Computed values

* NiPt3Cu4 (space group Immm): DFT (r2SCAN) mean Bader charge (Ni) 0.45 e, mean Bader charge (Pt) -0.51 e, mean Bader charge (Cu) 0.27 e
* Hf2ZrO (space group #52): DFT (r2SCAN) mean Bader charge (Hf) 0.36 e, mean Bader charge (Zr) 0.79 e, mean Bader charge (O) -1.51 e
* inverse spinel zinc orthostannate (space group #74): DFT (r2SCAN) mean Bader charge (Zn) 1.34 e, mean Bader charge (Sn) 2.52 e, mean Bader charge (O) -1.30 e
* Li3Y2ScTe6 (space group #12): r²SCAN+rVV10 mean Bader charge (Li) 0.90 e, mean Bader charge (Y) 1.86 e, mean Bader charge (Sc) 1.72 e, mean Bader charge (Te) -1.36 e
* MoNiRu (space group #11): DFT (r2SCAN) mean Bader charge (Mo) 0.65 e, mean Bader charge (Ni) -0.23 e, mean Bader charge (Ru) -0.42 e
* MgHfAuIn (space group #99): DFT (r2SCAN) mean Bader charge (Mg) 1.57 e, mean Bader charge (Hf) 1.21 e, mean Bader charge (Au) -1.79 e, mean Bader charge (In) -0.99 e
* BaMgPt2In (space group #119): DFT (r2SCAN) mean Bader charge (Ba) 1.29 e, mean Bader charge (Mg) 1.54 e, mean Bader charge (Pt) -1.59 e, mean Bader charge (In) 0.34 e
* Ni5CuIn2 (space group #55): DFT (r2SCAN) mean Bader charge (Ni) -0.19 e, mean Bader charge (Cu) -0.08 e, mean Bader charge (In) 0.53 e
* TaCu4Au5 (space group #123): DFT (r2SCAN) mean Bader charge (Ta) 1.17 e, mean Bader charge (Cu) 0.35 e, mean Bader charge (Au) -0.51 e
* Ca8Mg2Rh (space group #12): DFT (r2SCAN) mean Bader charge (Ca) 1.10 e, mean Bader charge (Mg) -2.58 e, mean Bader charge (Rh) -3.63 e
* C30H22N2 (space group #2): r²SCAN+rVV10 mean Bader charge (C) 0.05 e, mean Bader charge (H) 0.05 e, mean Bader charge (N) -1.35 e
* Zr4C2Bi (space group R-3m): DFT (r2SCAN) mean Bader charge (Zr) 1.34 e, mean Bader charge (C) -2.24 e, mean Bader charge (Bi) -0.89 e
* TlSr4Al2O9 (space group #139): DFT (r2SCAN) mean Bader charge (Tl) 1.44 e, mean Bader charge (Sr) 1.59 e, mean Bader charge (Al) 2.57 e, mean Bader charge (O) -1.44 e
* CsCrH3 (space group P63/mmc): DFT (r2SCAN) mean Bader charge (Cs) 0.78 e, mean Bader charge (Cr) 1.01 e, mean Bader charge (H) -0.60 e
* Cr2Mn3C2 (space group #15): DFT (r2SCAN) mean Bader charge (Cr) 0.72 e, mean Bader charge (Mn) 0.56 e, mean Bader charge (C) -1.57 e
* Ca4Zn3Ga (space group R-3m): DFT (r2SCAN) mean Bader charge (Ca) 1.30 e, mean Bader charge (Zn) -1.21 e, mean Bader charge (Ga) -1.56 e
* Ti3Mo2Pd (space group #123): DFT (r2SCAN) mean Bader charge (Ti) 1.18 e, mean Bader charge (Mo) -1.10 e, mean Bader charge (Pd) -1.34 e
* Ag3IrBr7 (space group #8): r²SCAN+rVV10 mean Bader charge (Ag) 0.54 e, mean Bader charge (Ir) 0.73 e, mean Bader charge (Br) -0.34 e
* SrTe3O8 (space group #84): DFT (r2SCAN) mean Bader charge (Sr) 1.67 e, mean Bader charge (Te) 2.79 e, mean Bader charge (O) -1.26 e
* Pd3Pt4In (space group #12): DFT (r2SCAN) mean Bader charge (Pd) 0.04 e, mean Bader charge (Pt) -0.30 e, mean Bader charge (In) 1.07 e
* Y4ZrSb5 (space group #87): r²SCAN+rVV10 mean Bader charge (Y) 1.70 e, mean Bader charge (Zr) 1.61 e, mean Bader charge (Sb) -1.69 e
* C26H12N4S2 (space group P-1): r²SCAN+rVV10 mean Bader charge (C) 0.13 e, mean Bader charge (H) 0.09 e, mean Bader charge (N) -1.24 e, mean Bader charge (S) 0.29 e
* Ca2LaPd (space group #62): DFT (r2SCAN) mean Bader charge (Ca) 1.16 e, mean Bader charge (La) 0.12 e, mean Bader charge (Pd) -2.44 e
* AgS2O7 (space group P-1): DFT (r2SCAN) mean Bader charge (Ag) 1.22 e, mean Bader charge (S) 3.98 e, mean Bader charge (O) -1.31 e
* BeGaF5 (space group #15): DFT (r2SCAN) mean Bader charge (Be) 1.79 e, mean Bader charge (Ga) 2.25 e, mean Bader charge (F) -0.81 e
* Sr2Ca3Pt4 (space group #14): DFT (r2SCAN) mean Bader charge (Sr) 1.35 e, mean Bader charge (Ca) 1.35 e, mean Bader charge (Pt) -1.68 e
* ordered Cd0.5Zn0.5O (space group #33): DFT (r2SCAN) mean Bader charge (Cd) 1.21 e, mean Bader charge (Zn) 1.28 e, mean Bader charge (O) -1.25 e
* CsTl2LaI6 (space group R3): r²SCAN+rVV10 mean Bader charge (Cs) 0.84 e, mean Bader charge (Tl) 0.60 e, mean Bader charge (La) 1.89 e, mean Bader charge (I) -0.66 e
* LaYMn2Si2 (space group #99): DFT (r2SCAN) mean Bader charge (La) 1.18 e, mean Bader charge (Y) 1.49 e, mean Bader charge (Mn) 0.32 e, mean Bader charge (Si) -1.65 e
* HgPdIr2O6 (space group #65): DFT (r2SCAN) mean Bader charge (Hg) 0.96 e, mean Bader charge (Pd) 0.96 e, mean Bader charge (Ir) 1.83 e, mean Bader charge (O) -0.93 e
* MoSBr (space group #216): DFT (r2SCAN) mean Bader charge (Mo) 1.21 e, mean Bader charge (S) -0.69 e, mean Bader charge (Br) -0.52 e
* K2ThBr4Cl2 (space group #12): r²SCAN+rVV10 mean Bader charge (K) 0.88 e, mean Bader charge (Th) 2.49 e, mean Bader charge (Br) -0.70 e, mean Bader charge (Cl) -0.73 e